Computed values

crystal, space group, system, functional, remark, smallest-magnitude ¹¹⁹Sn A-tensor principal component [MHz], intermediate-magnitude principal value of the ¹¹⁹Sn hyperfine tensor [MHz], principal ¹¹⁹Sn hyperfine coupling constant of largest magnitude [MHz]
cubic Y2O3, Ia-3, "Sn on Y's site, charge 0, spin 1/2, on the Y site with 6 O at a mean 2.28 Å, about S6 symmetry, nucleus: Sn with 6 O at 2.27 to 2.28 Å, part of the defect and with the most spin", HSE06, this charge is never the stable one; the isotropic part lacks core polarization, -23358, -23358, -23381